Simulation summary

We ran rev-vdW-DF2 on a Si substitutional on Ge (site 1 of 3) in orthorhombic Ba1 Ge2 (Pnma, orthorhombic) (1 in 32) (remark: doubtful: it includes the strain energy of another functional's geometry) and found that its ΔE_sub is 0.36 eV.

When Ge substituting for In in AuCu4In (F-43m) (1 in 4) is calculated with vdW-DF3-opt1, the ΔE_sub is 0.71 eV.

When a Tl substitutional on Pb (site 2 of 2) in orthorhombic Cd1 Pb3 Te4 (Cmmm, orthorhombic) (1 in 12) is calculated with HSE (remark: doubtful: it includes the strain energy of another functional's geometry), the ΔE_sub is 0.40 eV.

When a Zr substitutional on Al in tetragonal Pt3Al (P4/mbm, tetragonal) (1 in 8) is calculated with HSE, the ΔE_sub is -1.25 eV.

We ran PET-OMat-S (machine-learned potential) on a Pt substitutional on Au in orthorhombic Au1 Ga1 (Pnma, orthorhombic) (1 in 16) and found that its ΔE_sub is -0.79 eV.

We ran r²SCAN on a Ga substitutional on Sn (site 1 of 2) in tetragonal Mo1 Pd12 Sn3 (P4/mmm, tetragonal) (1 in 6) and found that its ΔE_sub is -0.07 eV.

We ran PET-OMat-S (machine-learned potential) on an Au substitutional on Ag in tetragonal Ag1 Co1 Ru6 (P4/mmm, tetragonal) (1 in 4) and found that its ΔE_sub is -0.76 eV.

When Pb substituting for Ga (next to 3 As and 1 P) in Ga7P4As3 (Imm2) (1 in 14) is calculated with WC (remark: doubtful: it includes the strain energy of another functional's geometry), the ΔE_sub is 2.05 eV.

We ran r²SCAN on Sn substituting for Pb (5-fold site) in Cs3NaPb4 (P21/m) (1 in 16) and found that its ΔE_sub is 0.03 eV.

When Ga substituting for Zn (site 5 of 7) in CdZn7Te8 (P3m1) (1 in 21) is calculated with GGA-PBEsol, the ΔE_sub is 1.09 eV.

When an Ir substitutional on Mo in 2H-MoTe2 (1 in 8) is calculated with PET-OMat-S (machine-learned potential) (remark: doubtful: it includes the strain energy of another functional's geometry), the ΔE_sub is 1.47 eV.

We ran HSE on a Sb substitutional on Te (site 3 of 5) in a sheet of Ga4 In2 Se1 Te5 (1 in 15) (remark: doubtful) and found that its ΔE_sub is 1.71 eV.

When an In substitutional on Pb (next to 6 Se) in monoclinic ordered PbSe0.4Te0.6 (C2/m, monoclinic) (1 in 15) is calculated with HSE (remark: doubtful: it includes the strain energy of another functional's geometry), the ΔE_sub is 0.72 eV.

We ran r²SCAN on Cd substituting for Ga (site 2 of 2) in In3Ga2AsSb4 (C2) (1 in 6) and found that its ΔE_sub is 0.59 eV.

We ran r2SCAN+SOC on Zn substituting for Cu in Cu2HgSnS2Te2 (C2) (1 in 8) (remark: doubtful: it includes the strain energy of another functional's geometry) and found that its ΔE_sub is -0.19 eV.

We ran r²SCAN on a Cr substitutional on Ta in baddeleyite-type TaNO (1 in 8) and found that its ΔE_sub is 4.91 eV.

When a Pd substitutional on Co (site 4 of 4) in rhombohedral ordered CoGe0.625Si0.375 (R3, rhombohedral) (1 in 16) is calculated with SevenNet-0 (machine-learned potential), the ΔE_sub is 0.16 eV.

When a Zn substitutional on Ga in tetragonal Ag1 As1 Ga2 Se2 (I-4m2, tetragonal) (1 in 10) is calculated with HSE (remark: doubtful: it includes the strain energy of another functional's geometry), the ΔE_sub is 0.79 eV.

When a Ti substitutional on Zr in orthorhombic Al3 Au2 Hf2 Ir1 Zr1 (Amm2, orthorhombic) (1 in 4) is calculated with MS1 (remark: doubtful: it includes the strain energy of another functional's geometry), the ΔE_sub is 0.58 eV.

We ran AM05 on a Cu substitutional on Ru (site 2 of 3) in monoclinic Al7 Rh2 Ru5 (P2/m, monoclinic) (1 in 10) (remark: doubtful: it includes the strain energy of another functional's geometry) and found that its ΔE_sub is 0.15 eV.

We ran mBEEF on Sb substituting for Se in NaSe (P63/mmc) (1 in 16) (remark: doubtful: it includes the strain energy of another functional's geometry) and found that its ΔE_sub is 1.88 eV.

We ran GGA-PBEsol on a W substitutional on Zr in orthorhombic Hf1 Si8 Ti1 Zr2 (Amm2, orthorhombic) (1 in 8) and found that its ΔE_sub is 2.53 eV.

When a Bi substitutional on Sb (site 1 of 3) in trigonal Sb1 Te1 (P-3m1, trigonal) (1 in 24) is calculated with TM (remark: doubtful: it includes the strain energy of another functional's geometry), the ΔE_sub is -0.29 eV.

We ran r2SCAN+D3(BJ) on Au substituting for Se (site 1 of 2) in epsilon-InSe (P-6m2) (1 in 16) and found that its ΔE_sub is 2.47 eV.